Calculations on the Li(i)-Li(Ga) associate in GaN (charge +1, spin 1, about Cs symmetry, nucleus: Ga with 4 N at 1.92 to 1.94 Å, 1.94 Å from the atom with the most spin, mean of 2 alike) with DD-PBE0 on HSE06 geometries (remark: the isotropic part lacks core polarization) yield an isotropic hyperfine parameter a(⁶⁹Ga) of -50.4 MHz and a Ga-69 dipolar hyperfine constant A_dip (A∥ = A_iso + 2A_dip) of 0.90 MHz.